With HSE06 hybrid DFT, we obtain for In<sub>2</sub>Ga<sub>2</sub>S<sub>5</sub>Se in C2, #5 (-3% uniaxial strain along [100]) a lattice constant a of 10.83 Å, a lattice constant b of 6.538 Å, a lattice constant c of 6.870 Å, a density of 4.933 g/cm³, a mean distance to the nearest neighbour of 2.465 Å and a shortest distance from In to its first shell of neighbours of 2.506 Å. With PBEsol+SOC, we obtain for the Mo-Al-Ni compound Mo<sub>2</sub>AlNi in Cmmm, #65 a calculated band gap of 0.00 eV.